- AgMg2AlS4 (I-42m), (102) surface plane: r2SCAN meta-GGA ionization energy 5.85 eV